Computed values

Crystal & Case & Method & Remark & Initial-state oxygen 1s core-electron binding energy minus its mean value in the film without defects [eV] & Initial-state contribution to the O 1s binding energy shift, referenced to the same atom with no defect present [eV] \\
\hline
a-InGaZnO4 model prepared by cooling at 270 K/ps & O atom (bonded to 2 In, 1 Ga and 1 Zn; 2.80 Å from the defect) at an O vacancy holding one H (charge -1; as H on metal; the missing O was bonded to 2 In and 2 Zn; nearest metals Zn at 1.9 Å, In at 2.0 Å, In at 2.5 Å, Zn at 2.8 Å and In at 3.5 Å) & DFT-r2SCAN & not checked against measurements; a learned potential made the glass; metals trap two of the electrons, and in HSE06 such forms are almost never as stable as charge +1; includes a lasting rearrangement of the glass; without the cell's charged background, about 0.2 eV higher per unit of positive charge; with the core hole its sign may differ & -0.32 & -0.08 \\